amorphous oxide of In and Ga in the atomic ratio 1:2, O atom (bonded to 1 In and 2 Ga; 2.66 Å from the defect) at an O vacancy holding one H (charge +1; as H on metal; the missing O was bonded to 3 Ga; nearest metals Ga at 1.6 Å, Ga at 2.8 Å, Ga at 2.9 Å, In at 3.1 Å and Ga at 3.5 Å) by DFT (r2SCAN) (remark: such values missed their lab check; a learned potential made the glass) => ¹⁷O quadrupole coupling constant (C_Q) 5.06 MHz, asymmetry η$_Q$ of the quadrupole coupling tensor 0.75
protonolysis reaction SnCl$_4$(g) + PH$_3$(g) → Sn(PH$_2$)Cl$_3$(g) + HCl(g) by transition-state theory with Eckart tunneling on ωB97M-V//ωB97X-D3(BJ) (remark: this method missed its lab check on rates) => log10 of the bimolecular rate constant in cm³/(molecule·s) at 100 °C (high-pressure limit) -29.7, log10 of the bimolecular rate constant in cm³/(molecule·s) at 200 °C (high-pressure limit) -26.1, log10 of the bimolecular rate constant in cm³/(molecule·s) at 300 °C (high-pressure limit) -23.7, log10 of the bimolecular rate constant in cm³/(molecule·s) at 400 °C (high-pressure limit) -22.0
amorphous oxide of Ga and Zn in the atomic ratio 5:1, O atom (bonded to 3 Ga at 1.85 to 2.05 Å), pristine, quenched model 7 by DFT (r2SCAN) (remark: such values missed their lab check; a learned potential made the glass) => ¹⁷O quadrupole coupling constant (C_Q) 5.87 MHz, asymmetry η$_Q$ of the quadrupole coupling tensor 0.20
cubic Y2O3 (Ia-3), Ca on Y's site next to Ge on Y's site, charge +2, spin 1, on the Y site with 6 O at a mean 2.28 Å and the Y site with 6 O at a mean 2.28 Å, about C1 symmetry, nucleus: O with 4 Y at 2.21 to 2.37 Å, 6.49 Å from the atom with the most spin by DD-PBE0 on HSE06 geometries => a$_{iso}$(¹⁷O) -8.15 MHz, axial component of the ¹⁷O hyperfine tensor, (A∥ − A$_{iso}$)/2 -7.02 MHz, ¹⁷O C$_Q$ -1.21 MHz, spin density integrated over the atom's Voronoi cell 0.080 electrons
diamond-cubic Ge (Fd-3m), Sb on Ge's site next to a vacancy of Ge, at the measured lattice, charge -1, spin 1, about C3v symmetry, nucleus: Ge with 4 Ge at 2.45 to 2.48 Å, 4.26 Å from the atom with the most spin, mean of 6 alike by r2SCAN on HSE06 geometries (remark: the ground state is unsure; probably depends on the cell's size) => spin density integrated over the atom's Voronoi cell 0.035 electrons
[Ge(C$_2$O$_4$)$_3$]²⁻ in aqueous solution, octahedral, singlet, ligand bound by 6 carboxyl O; ligand, in any protonation state: oxalate by ωB97M-V/SMD//B3LYP-D4 with no outer waters => q$_{IAO}$(Ge) 1.73 e, mean intrinsic atomic orbital charge per oxalate ligand -1.24 e
amorphous In-Ga-Zn oxide (In:Ga:Zn = 2:1:3), Ga atom (bonded to 4 O; to 5 O without the defect; 3.50 Å from the defect) at an O vacancy (charge +2; the missing O was bonded to 2 In and 1 Zn; nearest metals Zn at 2.4 Å, Zn at 2.6 Å, In at 2.7 Å, In at 3.0 Å and In at 3.1 Å) by DFT (r2SCAN) (remark: such values missed their lab check; a learned potential made the glass) => ⁷¹Ga quadrupole coupling constant (C_Q) -13.6 MHz, asymmetry η$_Q$ of the quadrupole coupling tensor 0.11
SiCl$_2$I$_2$* → SiClI$_2$* + Cl* on Si-terminated HfSi(210) (b < c < a) by harmonic transition-state theory on r2SCAN+rVV10//rev-vdW-DF2 (remark: the same calculation in rev-vdW-DF2 missed its lab check on barriers; a pose with a barely broken bond is lower; it probably has a faster way to split) => log10 of the forward rate constant in s⁻¹ at 200 °C 10.4, log10 of the forward rate constant in s⁻¹ at 300 °C 10.9, log10 of the forward rate constant in s⁻¹ at 400 °C 11.2
reaction Hf(MeCp)2(NH2)* + H* → Hf(MeCp)(NH2)* + MeCpH* on Hf/N-terminated HfN(100), MeCpH: 1-methylcyclopentadiene by RPBE//rev-vdW-DF2 (remark: the saddle is only one stage's, and another may be higher; DFT didn't follow the whole path) => ΔE‡ from the separately adsorbed reactants 1.09 eV
a-InGaZnO (In:Ga:Zn = 2:3:1), O atom (of a hydroxyl; neighbours Zn at 2.23 Å (which has 5 O), Ga at 2.32 Å (5 O), In at 2.39 Å (6 O), In at 2.45 Å (6 O); H at 0.971 Å; 0.97 Å from the defect) at an O vacancy holding two H (charge +2; as one H on metal and a hydroxyl; the missing O was bonded to 1 In and 2 Ga; nearest metals Ga at 1.9 Å, In at 2.1 Å, Ga at 2.5 Å, In at 3.1 Å and Ga at 3.5 Å) by LAK ΔSCF on r2SCAN geometries (remark: a learned potential made the glass; without the cell's charged background, about 0.2 eV higher per unit of positive charge) => oxygen 1s core-level binding energy minus its mean value in the film without defects 1.48 eV
the gas-phase reaction Ti(SiH3)(OMe)3 → Ti(OMe)3 + SiH3 by a collision-limit estimate on ωB97M-V//PBE0-D3(BJ) (remark: not checked against measurements) => upper bound on log10(k∞/s⁻¹) at 200 °C -2.4, upper bound on log10(k∞/s⁻¹) at 300 °C 1.3, upper bound on log10(k∞/s⁻¹) at 400 °C 4.0
decomposition of surface-bound HCOOH to surface-bound CHOH and O on Mo(110) with 7.1 coadsorbed CO per nm², lateral cell area: 1.12 nm² by RPBE//rev-vdW-DF2 (remark: not checked against measurements) => ΔE$_{rxn}$ (species adsorbed separately) -0.85 eV
the product complex of the gas-phase ligand exchange RuOF4 + Al(C2H5)3 → RuO(C2H5)F3 + Al(C2H5)2F, singlet by PW6B95-D3(BJ)//ωB97X-D3(BJ) (remark: not checked against measurements) => enthalpy relative to the separated reactants at 298 K -364.5 kJ mol⁻¹
clean β-Si$_3$N$_4$(0001) surface, C atom (in C8H12Pt; bonded to 3 C) of reacted Pt(MeCp)Me3 (split into C9H15Pt (on N and Si) and H (on N)), 0.67 nm⁻² coverage by r2SCAN on r2SCAN+rVV10 geometries (remark: the surface is metastable, as it has a lower form; other products may be lower; less sure, as electrons probably drifted into a level that the hole pulls down) => final-state partial charge on C from Bader analysis, including the charge of the core hole -1.17 e, increase in the adsorbate's Bader electron population with the core hole (an overestimate of the charge transfer) 0.32
baddeleyite-type HfO$_2$, Ir$_\text{Hf}$ center, charge 0, spin 1/2, about C1 symmetry, nucleus: Hf with 7 O at 2.05 to 2.29 Å, 3.35 Å from the atom with the most spin by DD-PBE0 on HSE06 geometries => spin density integrated over the atom's Voronoi cell 0.001 electrons
alpha-Al$_2$O$_3$, Os$_\text{Al}$ center, charge -2, spin 1/2, about C1 symmetry, nucleus: O with 4 Al at 1.84 to 2.05 Å, 4.78 Å from the atom with the most spin by hybrid DFT (HSE06) (remark: this charge is never the stable one) => p-projected spin magnetization within the atom's PAW sphere 0.005 electrons
a-Zn$_2$SiO$_4$, reaction Zn-O + HCl → Zn-Cl + H-O of one molecule with one Zn-O bond, mean from a sample of 3 typical bonds by PBE0-D3(BJ) on r2SCAN+rVV10 geometries (remark: the same calculation in r2SCAN+rVV10 missed its lab check on reaction energies; a learned potential made the glass; the search is unsure in glasses with a metal; many such bonds gave no path; at some sites the attacked bond doesn't fully break; at some sites it includes a lasting rearrangement of the glass) => energy of reaction from the separated gas molecule and glass, negative when energetically favored 0.33 eV
YAl3N4 (Cm), interstitial O, an ordered alloy by r2SCAN with HSE06 band edges (remark: a lower state may be missing) => highest stable defect charge state 2 e
Si$_2$CN$_4$ (Aea2, no. 41), Ba$_\text{C}$ center by hybrid DFT (HSE06) (remark: this charge state isn't settled) => closest barium–carbon distance, charge state +4 2.83 Å, off-center displacement of Ba (charge state +4) 2.13 Å, closest barium–nitrogen distance, charge state +3 2.75 Å, off-center displacement of Ba (charge state +3) 2.16 Å, closest barium–nitrogen distance, charge state +2 2.71 Å, off-center displacement of Ba (charge state +2) 2.38 Å
aqueous-phase Al–N bond scission by HF + H$_3$O⁺ in the AlN model cluster Al(NH$_2$)$_2$(NH$_3$)-NHAl(NH$_2$)$_2$(NH$_3$), 3 more waters included explicitly, 1 mol dm⁻³ etchant with its components already associated, metal first takes up the new ligand by ωB97M-V/SMD//B3LYP-D4 (remark: this method missed its lab check; includes the metal's uptake of water; the metal may hold too few waters; forms with a further bridge, which can be much lower, were left out) => Gibbs free energy of association of the separated reactants into the reactant complex at 25 °C -425.7 kJ mol⁻¹, Gibbs free energy of the first transition state (Al-F bond formation) relative to the separated reactants at 25 °C -385.1 kJ mol⁻¹, Gibbs free energy change from the separated reactants to the bond-intact intermediate bearing a new non-water ligand on the metal center at 25 °C -457.9 kJ mol⁻¹, ΔG of TS2 vs. separated reactants (Al–N cleavage, 25 °C) -384.9 kJ mol⁻¹, product-complex free energy at 25 °C, referenced to the free reactants -487.8 kJ mol⁻¹
Ni$_2$Al$_3$ (P$\bar{3}$m1, no. 164), Mn$_\text{Ni}$ center by optB86b-vdW on r2SCAN geometries (remark: not checked against measurements) => dissolution energy of Mn with elemental bulk Mn and Ni as reference states 1.82 eV
HfO$_2$:(Gd,F) in the polar Pca2₁ phase, 12.5% cation-site Gd and 6.25% anion-site F, σ = 0, single SQS configuration, Hf$_{28}$Gd$_4$O$_{60}$F$_4$ by DFT-LDA (remark: not checked against measurements) => isotropic aggregate bulk modulus, (K$_V$ + K$_R$)/2 228 GPa, shear modulus G (VRH) 106 GPa
ZrN (Fm$\bar{3}$m, no. 225), freestanding 2.29-nm-thick (100)-oriented thin film, conduction along [011] at 300 K, 10 atomic planes thick by RPBE on rescaled r2SCAN geometries (remark: not checked against measurements) => ballistic conductance per unit width at E − E$_F$ = -0.2 eV 28.3 G₀/nm, ballistic conductance per unit width at E − E$_F$ = -0.1 eV 29.2 G₀/nm, ballistic conductance per unit width at E − E$_F$ = +0.1 eV 31.2 G₀/nm, ballistic conductance per unit width at E − E$_F$ = +0.2 eV 31.8 G₀/nm
InAs(110) surface without adsorbates, reaction TiCl4 → TiCl3* + Cl* (dissociative adsorption), lateral cell area of 1.57 nm² by r2SCAN+rVV10 => d(Ti–As) at the TS (bond formed) 2.45 Å, d(Cl–In) at the TS (bond formed) 2.45 Å, R(Ti-Cl) in the transition-state geometry, bond broken 3.15 Å, lower limit of the transition-state imaginary frequency 73 cm^-1